We ran r²SCAN on RbLiZnS2 (C2/c) and found that its formation energy is -1.31 eV/atom.
When LaAgZnIn (F-43m) is calculated with PBEsol+D3(BJ) (remark: doubtful: it includes the strain energy of another functional's geometry), the formation energy is -0.35 eV/atom.
We ran rVV10 on SbAlSe3 (R3m) and found that its formation energy is -0.48 eV/atom.
We ran HSE on PdPbF6 (R-3) (remark: doubtful: it relaxed to a cell whose proportions differ from the given one's by over 8%) and found that its formation energy is -1.81 eV/atom.
We ran HSE on ScPt2Ga (P4/mmm) and found that its formation energy is -1.12 eV/atom.
When Hg2SbPO4I2 (Pm) is calculated with r2SCAN+D3(BJ), the formation energy is -0.94 eV/atom.
We ran r2SCAN+D3(BJ) on RbICl (P-1) (remark: doubtful: it includes the strain energy of another functional's geometry) and found that its formation energy is -1.64 eV/atom.
We ran OFR2 on ScMoV4 (F-43m) and found that its formation energy is 0.13 eV/atom.
When Bi3InSe3Te3 (R3m) is calculated with optPBE-vdW, the formation energy is -0.32 eV/atom.
When MgTlO6Cl (P312) is calculated with RPA@r2SCAN, the formation energy is -0.33 eV/atom.
We ran PET-OMAD-S (machine-learned potential) on Pb5SSe3Te (R3m) and found that its formation energy is -0.50 eV/atom.
When Ir4PdPt3 (I4/mmm) is calculated with PET-OMat-S (machine-learned potential), the formation energy is 0.11 eV/atom.
We ran GGA-PBEsol on CuBiSe2 (R3m) and found that its formation energy is -0.18 eV/atom. As measured, CuBiSe2 (phase not stated) has a formation enthalpy of -105.9 kJ/mol (298 K, EMF).
We ran LDA on Sr2HfS4 (I4/mmm) and found that its formation energy is -2.09 eV/atom.
We ran LDA on In2Ga2TeSeS2 (Cm) and found that its formation energy is -0.50 eV/atom.
We ran PET-OMat-S (machine-learned potential) on Tm2In (P63/mmc) and found that its formation energy is -0.35 eV/atom.